amorphous In-Zn oxide (In:Zn = 2:1), In atom (bonded to 6 O; 3.49 Å from the defect) at interstitial H (charge -1; as H on metal; nearest metals Zn at 2.0 Å, In at 2.0 Å, Zn at 2.0 Å, Zn at 2.3 Å and Zn at 3.1 Å) by r²SCAN (remark: not checked against measurements; a learned potential made the glass; it may ionize in a larger cell; usually not the lowest form at this charge; without the cell's charged background, about 0.2 eV higher per unit of positive charge; with the core hole its sign may differ) → initial-state In 1s binding-energy shift (relative to its element's mean in the defect-free film) -0.38 eV, initial-state In 1s binding-energy shift (relative to the same atom without the defect) -0.03 eV
amorphous InGaZnO_x (In/Ga/Zn molar ratio 10/1/1), In atom (bonded to 5 O; 3.82 Å from the defect) at an O vacancy holding one H (charge +1; as H on metal; the missing O was bonded to 2 In and 1 Ga; nearest metals Ga at 2.0 Å, In at 2.3 Å, In at 2.7 Å, Zn at 3.7 Å and Ga at 3.8 Å) by r²SCAN (remark: not checked against measurements; a learned potential made the glass; without the cell's charged background, about 0.2 eV higher per unit of positive charge; with the core hole its sign may differ) → initial-state In 1s binding-energy shift (relative to its element's mean in the defect-free film) 0.41 eV, initial-state In 1s binding-energy shift (relative to the same atom without the defect) -0.04 eV